Simulation summary

At the DFT-HSE06 level, perovskite TbGaO3 shows a HSE06-calculated scattering efficiency S of the strongest Raman band above 50 cm⁻¹ of 17.9 10⁻⁹ per cm and steradian, a HSE06 differential Raman cross section per unit volume summed over all non-LO lines above 50 cm⁻¹ of 121.8 10⁻⁹ per cm and steradian, an area of the dominant Raman line normalised to that of the whole spectrum, from the HSE06 hybrid functional of 15 % and a highest Γ-point phonon frequency without LO–TO splitting (HSE06) of 687 cm⁻¹.
According to DFT-HSE06, K3TbCl6 in P2_1/c has a HSE06-calculated scattering efficiency S of the strongest Raman band above 50 cm⁻¹ of 15.1 10⁻⁹ per cm and steradian, a HSE06 differential Raman cross section per unit volume summed over all non-LO lines above 50 cm⁻¹ of 80.2 10⁻⁹ per cm and steradian, an area of the dominant Raman line normalised to that of the whole spectrum, from the HSE06 hybrid functional of 19 % and a highest Γ-point phonon frequency without LO–TO splitting (HSE06) of 262 cm⁻¹.
At the HSE06+D3 level, IOF3 in P2_12_12_1 shows a HSE06-calculated scattering efficiency S of the strongest Raman band above 50 cm⁻¹ of 276.1 10⁻⁹ per cm and steradian, a HSE06 differential Raman cross section per unit volume summed over all non-LO lines above 50 cm⁻¹ of 1329.8 10⁻⁹ per cm and steradian, an area of the dominant Raman line normalised to that of the whole spectrum, from the HSE06 hybrid functional of 21 % and a highest Γ-point phonon frequency without LO–TO splitting (HSE06) of 880 cm⁻¹.
At the DFT-HSE06 level, HfSnO4 in Cmmm shows a HSE06-calculated scattering efficiency S of the strongest Raman band above 50 cm⁻¹ of 67.0 10⁻⁹ per cm and steradian, a HSE06 differential Raman cross section per unit volume summed over all non-LO lines above 50 cm⁻¹ of 182.2 10⁻⁹ per cm and steradian, an area of the dominant Raman line normalised to that of the whole spectrum, from the HSE06 hybrid functional of 37 % and a highest Γ-point phonon frequency without LO–TO splitting (HSE06) of 785 cm⁻¹.